{"formula": "D019 Ni3Sn", "case": "Ag dopant on a Sn site, 1/6 substitution", "xc": "DFT-r2SCAN", "lattice constant a [Å]": 5.242, "lattice constant c [Å]": 4.189, "mean distance from the doped site to its 12 nearest neighbours [Å]": 2.626, "change in volume per atom [%]": -0.558}
{"formula": "Y3Cu3AlIn2", "sg": "Amm2", "xc": "DFT-PBEsol", "remark": "doubtful: the reference from which the result counts may be unsound", "energy of mixing from YCuIn and YCuAl in the P-62m structure [meV/atom]": 0.514}
{"formula": "InAlSe2", "sg": "Cc", "case": "(010) surface, 8.7 Å film", "xc": "DFT-HSE06", "electron affinity [eV]": 3.05}
{"formula": "TiPtAuCu(100) surface", "sg": "I-4m2", "case": "11.7 Å thick layer", "xc": "r2SCAN+SOC", "work function [eV]": 4.94}
{"formula": "MgCd2HgTe4", "sg": "I-4", "xc": "DFT-PBEsol", "computed widest gap near the Fermi level [eV]": 0.655, "computed gap between filled and empty levels [eV]": 0.655}
{"formula": "boron monoselenide", "case": "Ga dopant on a B site in a sheet, 1/32 substitution", "xc": "DFT-HSE06", "ionization potential [eV]": 6.19}
{"formula": "InVSe2(11-20) surface", "sg": "P-6m2", "case": "9.8 Å thick layer", "xc": "DFT-PBEsol", "density of states within about 0.2 eV of the Fermi level [states/eV per atom]": 0.549}
{"formula": "CdHg2Zn2Se5", "sg": "Imm2", "case": "(100) surface, 4.2 Å film", "xc": "DFT-PBEsol", "computed smallest direct gap [eV]": 1.362}
{"formula": "NiZnAs", "sg": "F-43m", "case": "Co dopant on a Ni site, 1/8 substitution", "xc": "DFT-PBEsol", "substitution energy [eV]": 0.46}
{"formula": "Zr6NiSi5", "sg": "Amm2", "case": "mid pair", "xc": "DFT-r2SCAN", "remark": "doubtful", "interaction energy of the pair (negative for attraction) [eV]": 0.508}
{"formula": "Ru2Cl5I", "sg": "Amm2", "xc": "PBEsol+DMFT", "largest lasting moment of a d shell in the paramagnet [μB]": 0.292, "largest instantaneous moment of a d shell [μB]": 1.400}
{"formula": "B3 magnesium selenide", "case": "Sb dopant on a Mg site, 1/27 substitution", "xc": "DFT-PBEsol", "substitution energy [eV]": 4.14}
{"formula": "BaIr2As2(101) surface", "sg": "I4/mmm", "case": "15.4 Å thick layer", "xc": "r2SCAN+D3(BJ)-ATM+SOC", "work function [eV]": 3.79}
{"formula": "Al2SiS", "sg": "I-42d", "xc": "MACE-MPA-0 (machine-learned potential)", "shear modulus (Hill average) [GPa]": 25.34, "Young's modulus (Hill average) [GPa]": 68.57, "elastic constant C11 [GPa]": 95.22, "elastic constant C12 [GPa]": 72.07, "elastic constant C13 [GPa]": 64.47, "elastic constant C33 [GPa]": 107.6}
{"formula": "Hf3Ir2RhAl3", "sg": "P-62m", "case": "(10-10) surface, 18.6 Å film", "xc": "HISS", "remark": "doubtful: it includes the strain energy of another functional's geometry", "surface energy [J/m²]": 2.53}
{"formula": "Si15Cl", "sg": "Cm", "case": "middle pair", "xc": "DFT (LDA)", "remark": "doubtful: it includes the strain energy of another functional's geometry", "interaction energy of the pair (negative for attraction) [eV]": -2.168}